DFT results

| crystal | system | functional | remark | lowest eigenvalue of the elastic dipole tensor in charge state -1, with the Fermi level at the VBM (positive for lattice expansion) [eV] | elastic dipole P_mid (intermediate eigenvalue, positive for outward expansion of the crystal), charge -1, EF = VBM [eV] | highest principal component of the elastic dipole tensor, P_max (charge state -1, Fermi level at the valence band maximum, positive for expansion of the host) [eV] |
|---|---|---|---|---|---|---|
| B4 zinc oxide | In_Zn-Vac_Zn pair, in its lowest form at each charge | DD-r2SCAN | not checked against measurements | -2.1 | 6.6 | 6.8 |